{"formula": "Bi2In2Se5", "sg": "P-3m1", "case": "temperature: 300", "xc": "Boltzmann equation in r2SCAN+rVV10", "isotropically averaged lattice contribution to the thermal conductivity at 300 K (vdW-corrected r2SCAN) [W/m-K]": 3.05, "lattice thermal conductivity along the least conductive direction at 300 K (BTE, r2SCAN) [W/m-K]": 0.48, "lattice thermal conductivity anisotropy ratio κ_max/κ_min at 300 K (BTE, r2SCAN)": 8.92, "average relative linewidth ⟨Γ/ω⟩ at 300 K from the r2SCAN phonon Boltzmann equation [%]": 2.26, "off-diagonal share of the lattice thermal conductivity at 300 K from r2SCAN Boltzmann transport [%]": 3.40}
{"formula": "ZnMg2O3", "sg": "Immm", "case": "temperature: 300", "xc": "Boltzmann equation in r2SCAN+rVV10", "isotropically averaged lattice contribution to the thermal conductivity at 300 K (vdW-corrected r2SCAN) [W/m-K]": 18.6, "lattice thermal conductivity along the least conductive direction at 300 K (BTE, r2SCAN) [W/m-K]": 16.65, "lattice thermal conductivity anisotropy ratio κ_max/κ_min at 300 K (BTE, r2SCAN)": 1.24, "average relative linewidth ⟨Γ/ω⟩ at 300 K from the r2SCAN phonon Boltzmann equation [%]": 1.76, "off-diagonal share of the lattice thermal conductivity at 300 K from r2SCAN Boltzmann transport [%]": 2.81}
{"formula": "BiY5P4", "sg": "I4/m", "case": "temperature: 300", "xc": "Boltzmann equation in r2SCAN+rVV10", "remark": "without scattering by electrons; metallic, and in good metals electrons carry most of the heat; the lattice part leaves out scattering by electrons, so may be too high", "isotropically averaged lattice contribution to the thermal conductivity at 300 K (vdW-corrected r2SCAN) [W/m-K]": 7.81, "lattice thermal conductivity along the least conductive direction at 300 K (BTE, r2SCAN) [W/m-K]": 6.30, "lattice thermal conductivity anisotropy ratio κ_max/κ_min at 300 K (BTE, r2SCAN)": 1.72}
{"formula": "GaMgAgTe3", "sg": "C222_1", "case": "temperature: 300", "xc": "Boltzmann equation in r2SCAN+rVV10", "isotropically averaged lattice contribution to the thermal conductivity at 300 K (vdW-corrected r2SCAN) [W/m-K]": 1.72, "lattice thermal conductivity along the least conductive direction at 300 K (BTE, r2SCAN) [W/m-K]": 1.38, "lattice thermal conductivity anisotropy ratio κ_max/κ_min at 300 K (BTE, r2SCAN)": 1.41, "average relative linewidth ⟨Γ/ω⟩ at 300 K from the r2SCAN phonon Boltzmann equation [%]": 2.42, "off-diagonal share of the lattice thermal conductivity at 300 K from r2SCAN Boltzmann transport [%]": 5.42}